Na2Al4O7 (space group P-31m); r2SCAN+rVV10; average volume per atom: 10.2 Å3/atom
Br1 Cl1 Ge1 (space group #62); r2SCAN+rVV10; mass per unit volume: 3.71 g cm⁻³; atomization energy per atom: 3.03 eV/atom
Ca1 In1 N1 Sr1 (space group #129); r2SCAN+rVV10; hyperbolic window width ΔE: 0.28 eV; C*: 5; CIELAB lightness: 79; CIE a*: -5; colour coordinate b*: -1; lowest of the three principal plasma energies: 0.70 eV
Mn2AgAu (space group I4/mmm); r2SCAN meta-GGA; ΔHf: -0.17 eV/atom
Bi2 S2 Te1 (space group #160); r2SCAN meta-GGA; ΔHf: -0.36 eV/atom
La2 O4 S1 Ti1 (space group #44); r2SCAN with independent particles and G0W0's gap, at 315 nm; double refraction at 315 nm (if that is longer than the direct-gap wavelength): 0.116; refractive index n at 315 nm (below the direct band gap): 2.25
KAlTiO4 (space group Pnn2); DFT (PBEsol); mass per unit volume: 2.64 g cm⁻³
Cu3 Ga7 S12 (space group #81); DD-r2SCANH with spin-orbit coupling; calculated band gap: 2.36 eV
smirnite (Bi2O2(TeO3)); r2SCAN meta-GGA; high-frequency dielectric constant ε∞ (r2SCAN): 5.16
Ca1 Zn1 (space group #221), wavelength: 633, thickness: 10; r2SCAN meta-GGA; lowest of the three principal plasma energies: 6.39 eV; energy Epl of the lowest-lying plasmon: 9.82 eV; hyperbolic window width ΔE: 0.00 eV
BaRhN (space group P4/mmm), wavelength: 633, thickness: 10; r2SCAN+D3; C*: 4; flat-surface absorptance averaged over the solar spectrum: 51 %; daylight transmission through a film of thickness 10 nm: 60 %; hyperbolic window width ΔE: 0.93 eV
In1 Li3 (space group #123); r2SCAN meta-GGA; net magnetic moment μ: 0.05 μ_B/atom
GaNbOCl5 (space group P-1); r2SCAN meta-GGA; net magnetic moment μ: 0.00 μ_B/atom
Ta4NiH5 (space group Imm2); r2SCAN meta-GGA; mass per unit volume: 13.62 g cm⁻³; decomposition energy ΔEd (compound minus competing phases): 112 meV/atom; atomization energy per atom: 4.91 eV/atom; DOS at the Fermi level: 0.30 per eV per atom
CaAg2Si2 (space group I4/mmm); r2SCAN meta-GGA; mass per unit volume: 5.44 g cm⁻³; decomposition energy ΔEd (compound minus competing phases): 10 meV/atom; atomization energy per atom: 3.73 eV/atom; DOS at the Fermi level: 0.26 per eV per atom
I5 K1 Sn2 (space group #140); r2SCAN+rVV10 (remark: or more); largest principal value of the conduction-band effective mass tensor: 50 m₀
Ba1 Bi1 Ge1 Mg1 (space group #139); r2SCAN+rVV10, for the best-conducting or the mean polarisation; first plasmon energy Ep (best-conducting or mean polarisation): 2.17 eV
CsCl-type potassium bromide; r2SCAN meta-GGA; net magnetic moment μ: 0.00 μ_B/atom
CaTiO3 (space group R-3); HSE06 hybrid DFT (remark: without LO-TO splitting); highest Γ-point phonon frequency: 717 cm^-1
MoTeO6 (space group R-3); r2SCAN+rVV10; mass per unit volume: 5.64 g cm⁻³; atomization energy per atom: 4.70 eV/atom
Li1 Na1 O4 U1 (space group #26); r2SCAN meta-GGA; net magnetic moment μ: 0.00 μ_B/atom
barium ditelluride (space group #140); G0W0 with spin-orbit coupling; calculated band gap: 1.52 eV
In3 Se4 V1 (space group #217); PBE, averaged at 300 K; average hole effective mass: 1.62 m₀
K2ZnBr4 (space group P21); r2SCAN, static, by perturbation theory; static powder SHG coefficient: 0.44 pm/V; static-limit second-order nonlinear coefficient d for identical polarisations at the optimum orientation: 1.00 pm/V